Calculated properties

Si2N2O [Cmc21], N on O's site next to N on O's site, charge +1, spin 1/2, about Cs symmetry, nucleus: N with 3 Si at 1.71 to 1.74 Å, 3.66 Å from the atom with the most spin, mean of 2 alike; DD-PBE0 on HSE06 geometries; ¹⁴N isotropic hyperfine coupling constant 2.97 MHz; axial part b of the ¹⁴N hyperfine interaction (A∥ = a_iso + 2b) 0.60 MHz; ¹⁴N quadrupole coupling constant e²qQ/h -2.20 MHz; spin-up minus spin-down electron count in the atom's Voronoi cell 0.010 electrons
Si(100)-(2×1), with one NH2 and one H on each dimer, and every NH2 on the same side of the row, band of the torsion of CH3 bonded to C (mixed with the motion of the slab's own bonds; one mode per cell) at the reacting site after the step N-H* + Hf(NEtMe)4 → N-Hf(NEtMe)3* + HNEtMe, 1.2 nm² cell; rev-vdW-DF2 (remark: the product may have lower forms; less sure, as it couples to atoms that were held); harmonic vibrational frequency 301 cm⁻¹
MoSi₂ [I4/mmm, No. 139], freestanding 1.19-nm-thick (101)-oriented thin film, 12 atomic layers, both faces Si-terminated and cut 0.99 Å above the next Mo layer, with 7.4 N atoms/nm² adsorbed in an ordered layer on the top face, 300 K, current along [010]; r2SCAN (remark: not checked against measurements; partly reconstructed from the ideal cut); ballistic-limit G/W (chemical potential shift Δμ = -0.2 eV) 7.66 G₀/nm; ballistic-limit G/W (chemical potential shift Δμ = -0.1 eV) 5.91 G₀/nm; ballistic-limit G/W (chemical potential shift Δμ = +0.1 eV) 5.07 G₀/nm; ballistic-limit G/W (chemical potential shift Δμ = +0.2 eV) 4.33 G₀/nm
reaction Ru(C6H6)(tmm)* → Ru(CH2C(CH)CH2)(C6H6)* + H* on Ru(0001) precovered with 7.5 CO per nm², 1.59 nm² cell, tmm: trimethylenemethane; harmonic transition-state theory on RPBE//rev-vdW-DF2 (remark: may be too fast, as any rise to the separated fragments isn't counted; the reactant is unbound in this method, so this means little); 200 °C forward rate constant, log10(k/s⁻¹) 12.5; 300 °C forward rate constant, log10(k/s⁻¹) 12.6; 400 °C forward rate constant, log10(k/s⁻¹) 12.6
gas-phase dissociative electron attachment e⁻ + GeH3(NHtBu) → GeH2(NHtBu) + H⁻; CCSD(T)//ωB97X-D3(BJ) (remark: not checked against measurements); thermochemical onset at 0 K 2.72 eV
the gas-phase dissociative electron attachment e⁻ + MoF5(hmds) → MoF4(hmds) + F⁻, hmds: bis(trimethylsilyl)amido; B2GP-PLYP-D3(BJ)//ωB97X-D3(BJ) (remark: not checked against measurements); thermochemical onset at 0 K 0.08 eV
α-cristobalite SiO₂(101) with a single-silanol density of 4.9 nm⁻², band of the Si-O stretch of OH bonded to Si (mixed with the bend of OH bonded to Si; motion of the slab's own bonds; the higher in wavenumber of 2 such; 2 modes per cell) at the reacting site after the step O-H* + Hf(MeCp)2Me(OMe) → O-Hf(MeCp)2Me* + MeOH, 1.6 nm² cell; PBEsol (remark: not checked against measurements; the product may have lower forms); out-of-plane IR intensity per cell 1.6 km/mol
amorphous gallium zinc oxide with an atomic Ga:Zn ratio of 1:2, Zn atom (bonded to 4 O; 3.79 Å from the defect) at interstitial H (charge -1; as a hydroxyl; nearest metals Zn at 2.4 Å, Zn at 2.4 Å, Zn at 2.7 Å, Zn at 2.9 Å and Ga at 3.3 Å); r2SCAN (remark: not checked against measurements; a learned potential made the glass; metals trap two of the electrons, and in HSE06 such forms are almost never as stable as charge +1; includes a lasting rearrangement of the glass; without the cell's charged background, about 0.2 eV higher per unit of positive charge; with the core hole its sign may differ); initial-state Zn 1s binding energy relative to the average for zinc in the defect-free film 0.37 eV; Zn 1s BE shift (initial state only, same atom, defective minus pristine) 0.03 eV
4H-SiC [P63mc], Sc on Si's site next to Si on C's site, in its lowest form at each charge; DD-r²SCAN (remark: not checked against measurements); lowest eigenvalue of the elastic dipole tensor in charge state +3, with the Fermi level at the VBM (positive for lattice expansion) 3.7 eV; middle principal elastic dipole moment at charge +3, Fermi level at VBM (sign convention: positive expands the crystal) 18.9 eV; largest elastic dipole eigenvalue at charge +3, Fermi energy at the valence-band maximum (positive if the lattice expands) 25.0 eV
amorphous In-Zn oxide (In:Zn = 5:1), O atom (of a hydroxyl; neighbours Zn at 2.02 Å (which has 4 O), In at 2.18 Å (6 O), In at 2.37 Å (6 O); H at 0.992 Å; 0.99 Å from the defect) at interstitial H (charge +1; as a hydroxyl; nearest metals Zn at 2.4 Å, In at 2.6 Å, In at 2.7 Å, In at 3.0 Å and In at 3.1 Å), 1 eV broadening, energy scale calibrated to ZnO's measured peak; r²SCAN with half a core hole (remark: not checked against measurements; a learned potential made the glass); O K-edge absorption cross section at the 1st of 2 peaks 0.73 Mb; O K-edge absorption cross section at the 2nd of 2 peaks 1.46 Mb
the aqueous reaction SiF(SiH3)3 + NH2OH → SiF(ONH2)(SiH3)2 + SiH4, undissociated molecules at 1 mol/L in pure water, no explicit solvent; r²SCAN-D4/SMD//B3LYP-D4 (remark: checked against only a few measurements); Gibbs free energy change for the reaction at 25 °C -84.9 kJ/mol
NiSi2, open step along [11-2] on the (111) surface, fluorite structure, unreconstructed, terrace ending in a whole Si-Ni-Si layer, one layer high, from the vicinal (597) surface with terraces 13.3 Å wide, second lowest-energy edge termination in PBEsol at midway chemical potentials, whose least coordinated atom is Si with 5 neighbours, with 1 more Si atom per period than the crystal and its terraces would have, mean over the Si atoms with 6 neighbours within 2.80 Å; PBEsol; outward displacement from the bulk position normal to the vicinal surface -0.12 angstrom; mean bond strain with respect to the bulk crystal -2.0 %
surface reaction PtCl₂(CO)₂* → PtCl(CO)₂* + Cl* over PtSi(011), Si-terminated, axes b < a < c, with a preadsorbed I density of 5.7 per nm², 1.58 nm² cell; harmonic transition-state theory on RPBE//rev-vdW-DF2 (remark: the barrier may be far too high, as the top wasn't joined to the reactant; any barrier to entering the layer is left out; no saddle, as the path falls straight to the products; may be too fast, as any rise to the separated fragments isn't counted); base-10 logarithm of the reaction probability per incident gas molecule at 300 °C, if not blocked by the layer -23.9
bixbyite In₂O₃ [Ia3̄, No. 206], calcium substituting for indium, on the In site with 6 O neighbours at a mean 2.18 Å, net spin 1 μB at charge 0 and 0 μB at charge -1; HISS (remark: the same atoms are lower as another defect; from an extrapolated curve; such barriers missed their lab check, and real ones can be far lower); Marcus barrier height for electron trapping at the defect with charge 0 0.24 eV
surface reaction CH₂NH₂_ads → CH₂_ads + NH₂_ads at the Al/Ru-terminated (110) surface of RuAl; rev-vdW-DF2 (remark: this method missed its lab check; further bonds break past the saddle); activation energy from the adsorbed reactant 0.94 eV
protolytic elimination of HCl from Nb(OH)₃Cl₂ + H₂O to form Nb(OH)₄Cl in the gas phase; r²SCAN-D4 on a saddle from the learned potential OrbMol-v2 (remark: not checked against measurements; DFT didn't confirm this saddle); saddle-point electronic energy relative to the reactant asymptote on the singlet PES (step 2 of 2) -15.9 kJ/mol
wurtzite AlN [P63mc], Li on Al's site next to Ti on Al's site, charge +1, spin 1, about C1 symmetry, nucleus: Al with 4 N at 1.86 to 1.89 Å, 1.89 Å from the atom with the most spin; DD-PBE0 on HSE06 geometries (remark: the ground state is unsure); spin-up minus spin-down electron count in the atom's Voronoi cell -0.002 electrons
As dangling bond (backed by two Ga and one In) with added OH near the interface of Al2O3 on In0.5Ga0.5As(110), 0.6 Å into the In0.5Ga0.5As from interface 1, the upper (110) face of In0.5Ga0.5As against Al2O3; r2SCAN (remark: one site in one model; one charge is only metastable; a lower structure may be missing; the passivant doesn't stay bonded at the defect; the defect moves or rebonds away from this site; its depth differs with its charge; the same calculation in HSE06 missed its lab check); -1/-2 CTL relative to the In₀.₅Ga₀.₅As VBM -0.07 eV
gaseous ClF, name: chlorine monofluoride; binary-encounter-Bethe (BEB) theory on G0W0 levels//ωB97X-D3(BJ) (remark: this method missed its lab check); maximum total ionisation cross section by electron impact 4.28 Å²
a-InGaZnO (In:Ga:Zn = 3:2:1), O atom (bonded to 1 In and 2 Ga; 3.93 Å from the defect) at an O vacancy (charge +2; the missing O was bonded to 1 In and 2 Ga; nearest metals In at 1.9 Å, Ga at 2.2 Å, Ga at 2.7 Å, Ga at 3.4 Å and Ga at 3.5 Å); r2SCAN (remark: such values missed their lab check; a learned potential made the glass; includes a lasting rearrangement of the glass); oxygen-17 quadrupolar coupling C_Q 4.07 MHz; η (EFG) 0.66
a-InGaZnO (In:Ga:Zn = 3:1:2), O atom (bonded to 3 In and 1 Zn; 2.42 Å from the defect) at an O vacancy (charge +2; the missing O was bonded to 2 In and 1 Zn; nearest metals Zn at 2.2 Å, In at 2.6 Å, In at 2.6 Å, Zn at 2.9 Å and In at 3.1 Å); LAK on r²SCAN geometries (remark: such values missed their lab check; a learned potential made the glass); oxygen-17 quadrupolar coupling C_Q -1.18 MHz
unsupported 6-cation-layer (111) slab cleaved from ferroelectric o-Hf₀.₅Zr₀.₅O₂ (Pca21), polar axis c, Hf and Zr in alternate planes, with 1 × (OH⁻ added on the positive face and H⁺ added on the negative face), doped with 1 Si for Hf per 45 Å² cell, dopants in the outermost cation layer at the polarization's positive face; one-shot HSE06 on r²SCAN+rVV10 orbitals and geometries (remark: the same calculation in r2SCAN+rVV10 missed its lab check); ΔE_seg of Si from the film centre (favourable if < 0) -1.433 eV per Si
F-covered amorphous HfO₂ (6.7 F atoms/nm²), ligand transfer F* + AlCl3 → Cl* + AlFCl2, which hands Cl to a top Hf atom (originally bonded to 5 F and 1 O), 1.19 nm² cell; HSE06-D3(BJ)//r²SCAN+rVV10 (remark: not checked against measurements; one patch of a glass that a learned potential made; the surface is metastable, as it has a lower form); reactant adsorption energy before reaction (negative means binding) -2.24 eV; energy of reaction between the separated reactants and the separated products -0.02 eV; energy of the adsorbed products relative to the separated reactants, before desorption -2.14 eV; E_des of the gaseous product 2.13 eV
Nb4N3 [I4/mmm], Hf migration by the vacancy mechanism, on Nb's site, paired with a vacancy of Nb; r2SCAN (remark: not checked against measurements; activation energies built on it missed their lab check); migration energy in the (001) plane 4.05 eV; upper bound on the migration barrier for three-dimensional diffusion 4.56 eV; highest saddle-point energy for solute jumps, relative to the most stable solute–vacancy pair 3.27 eV
substitutional titanium on the tungsten sublattice of an unsupported 2H-WSe₂ monolayer at 2% tensile biaxial strain; rev-vdW-DF2 (remark: such values missed their lab check); (0/+1) charge transition level above the VBM -0.19 eV; (0/+1) charge transition level below the CBM 1.56 eV; ε(+1/0) − E_vac -5.59 eV; (-1/0) charge transition level above the VBM 0.55 eV; (-1/0) charge transition level below the CBM 0.81 eV; ε(0/-1) − E_vac -4.85 eV
ZnInGaO₄ [R3m, No. 160], aluminum interstitial, ordered model, charge +3, no free-carrier scattering, 1e20 defects/cm³, averaged over directions; HSE06 (partly with r²SCAN force constants) + T-matrix and Boltzmann transport (remark: the same calculation in r2SCAN missed its lab check on dopants that give free carriers; the defect's scattering is probably a little low; the real, disordered material conducts heat much less well); lattice thermal conductivity κL at 300 K with the defect modeled as a massless force-constant perturbation 15.0 W/(m·K)
bond-breaking step that turns adsorbed Co(CH₂CHCH₂) into adsorbed Co(CH₂CHCH) plus hydrogen adatom on Co/Si-terminated CoSi₂(110); harmonic transition-state theory on RPBE//rev-vdW-DF2 (remark: the surface itself rearranges); 200 °C forward rate constant, log10(k/s⁻¹) 5.5; 300 °C forward rate constant, log10(k/s⁻¹) 6.8; 400 °C forward rate constant, log10(k/s⁻¹) 7.7; log10 of the reverse reaction rate per site in s⁻¹ at unit coverages and 300 °C 8.8
Ni₂Al₃ [P3̄m1, No. 164], vacancy-mediated osmium diffusion, on Ni's site, paired with a vacancy of Ni; PBEsol on r²SCAN geometries (remark: not checked against measurements; activation energies built on it missed their lab check); migration energy in the (001) plane 2.92 eV; upper bound on the migration barrier for three-dimensional diffusion 2.93 eV; highest saddle-point energy for solute jumps, relative to the most stable solute–vacancy pair 2.92 eV
BH₂OC(CH₃)(CHC(CH₃)(O))* → BHOC(CH₃)(CHC(CH₃)(O))* + H* on Ir(211); rev-vdW-DF2 (remark: not checked against measurements; a bond is so stretched that an adsorbate may be little more than its pieces; a lower, chelated state may have been missed); ΔE_rxn (species adsorbed separately) -0.59 eV
GaP, phosphorus vacancy, net spin 1 μB at charge -2 and 0 μB at charge -3; HISS (remark: one charge is never the lowest (negative U); the same atoms are lower as another defect; this method missed its lab check); (-3/-2) charge transition level above the VBM 1.54 eV; (-3/-2) charge transition level below the CBM 1.00 eV
WS₂, W primary knock-on atom (PKA), 2H polytype, bonded to 6 S, 150-atom cell at 0 K, at r2SCAN+rVV10's lattice, kicked along [-1 0.5 0.5 0.29], 24° from pointing at a bonded neighbour, on a line that passes 1.0 Å from the S atom 2.2 Å ahead; r²SCAN molecular dynamics; largest single-atom E_kin excluding the struck atom, following a recoil of 6.91 eV 1.4 eV; largest single-atom E_kin excluding the struck atom, following a recoil of 11.9 eV 2.6 eV; largest single-atom E_kin excluding the struck atom, following a recoil of 14.3 eV 3.2 eV; largest single-atom E_kin excluding the struck atom, following a recoil of 17.2 eV 3.9 eV; largest single-atom E_kin excluding the struck atom, following a recoil of 18.8 eV 4.3 eV; largest single-atom E_kin excluding the struck atom, following a recoil of 20.6 eV 4.8 eV
polar o-ZrO₂ with 12.5% of the cations replaced by Y and 3.12% of the O sites left vacant as compensation, clamped to the polar phase's (001) plane at +2% biaxial strain, in its own lowest orientation, one quasi-random Zr28Y4O62 cell; r²SCAN+rVV10; Q_Bader(Y), mean 2.26 e; Q_Bader(Zr), mean 2.68 e; Q_Bader(O), mean -1.35 e